[transition-state theory on optB88-vdW//r2SCAN+rVV10 (no better than guessing on published processes)] Ru(0001), with a quarter layer of O in hcp hollows (2×2) versus amorphous SiO2 with 4.1 OH per nm², initial uptake of RuO4 with no inhibitor, precursor gas at 10 Pa (remark: r2SCAN+rVV10 missed its lab check on sticking probabilities; first steps on ideal surfaces, not a film's selectivity; one patch of a glass that a learned potential made; the limits are for a further step that takes 1 s or no time; the slab has a lower form; this approach missed its lab check on selectivity; uptake on O-covered Ru may be too high): lower limit of log10 of the uptake rate on O-covered Ru over that on SiO2 (150 °C) = 10.1, lower limit of log10 of the uptake rate on O-covered Ru over that on SiO2 (250 °C) = 9.0, lower limit of log10 of the uptake rate on O-covered Ru over that on SiO2 (350 °C) = 8.2, upper limit of log10 of the uptake rate on O-covered Ru over that on SiO2 (150 °C) = 22.2, upper limit of log10 of the uptake rate on O-covered Ru over that on SiO2 (250 °C) = 21.1, upper limit of log10 of the uptake rate on O-covered Ru over that on SiO2 (350 °C) = 20.3